Computed values

bare tungsten(110), reaction Zr(NMe2)4 → Zr(NMe2)3* + NMe2* (Zr(NMe2)4 = tetrakis(dimethylamido)zirconium) at a full inhibitor layer of aniline (bound by aniline → C6H6N* + ½ H2; 2.7 per nm²), simulation cell cross-section 1.48 nm² by rev-vdW-DF2//r²SCAN+rVV10 (remark: not checked against measurements; an unconfirmed saddle) → transition-state energy (relative to the separated reactants) 1.32 eV, activation barrier (from the adsorbed state) 2.17 eV, shift of the transition-state energy by the inhibitor (inhibited less uninhibited surface, each at its best site) 4.48 eV
TiN(111), with a full layer of O in the places of the next N, and H on one O in three, carrying the product of O-H* + Ru(dmbd)(CO)3 → O-Ru(CO)3(dmbd·H)*, reaction Ru(CO)3(dmbd·H)* + H2 → Ru(CO)2(dmbd·H)(H2)* + CO, 0.93 nm² cell by RPBE//r²SCAN+rVV10 (remark: not checked against measurements) → transition-state energy (relative to the separated reactants) 0.12 eV, reaction energy (from the separated reactants to the separated products) -0.13 eV
bare copper(111), reaction HfCl4 → HfCl3* + Cl* at a full inhibitor layer of phenol (bound by phenol → C6H5O* + ½ H2; 4.7 per nm²), less one molecule per cell,, 1.48 nm² surface unit cell, gas-phase pressure of 10 Pa by transition-state theory on r²SCAN+rVV10 (remark: not checked against measurements; from a constrained structure, not a true saddle; the inhibitors move aside, over an unknown barrier; the product can fall back, so it assumes a further step that takes 1 s; with estimated vibrations) → log10 of the net rate per site in s⁻¹, ignoring competing reactions (150 °C) -7.4, log10 of the net rate per site in s⁻¹, ignoring competing reactions (250 °C) -8.3, log10 of the net rate per site in s⁻¹, ignoring competing reactions (350 °C) -8.9
amorphous HfO2 with 6.7 OH per 100 Å² of surface, full inhibitor layer of benzoic acid (bound by PhCOOH + OH* → C7H5O2* + H2O), inhibitor coverage 5.0 nm⁻² (molecules), 1.19 nm² cell by r²SCAN+rVV10 (remark: one patch of a glass that a learned potential made) → mean length of the O-Hf bonds to the surface 2.24 Å, mean length of the C-Hf bonds to the surface 2.66 Å, mean Bader charge of a molecule's largest adsorbed fragment -0.74 e, change in the cell's dipole moment from the uninhibited surface (positive if its positive end points outward) 0.58 e Å